First-principles data

Formula  System  Theory  Remark  ΔE_B(Ni 2p3/2) relative to the substrate line [eV]  Ni 2p3/2 initial-state shift vs. the substrate line [eV]  ΔBE_final(Ni 2p3/2) vs. substrate peak [eV]
clean (010)-oriented NiSi surface (Pnma convention, b shorter than a and c)  surface Ni atom (bonded to 4 Si, and to Cl and Zr of the adsorbate; level with the adsorbate-free surface's top heavy atom; one of 2 alike) beside intact adsorbed ZrCl4, areal coverage of 0.89 per square nanometer  r²SCAN ΔSCF on r²SCAN+rVV10 geometries  its lab check passed, but had no case like this; the thin slab distorts; the surface is metastable, as it has a lower form; a bond of the surface opens  -1.00  -0.83  -0.17